formula  symmetry  case  method  change in distance of the outermost Tb atoms from the slab midplane on relaxation [Å]
orthorhombic CoTb6Te2  Pmc21, No. 26  (010) slab, Tb termination above Te  r²SCAN+rVV10  -0.14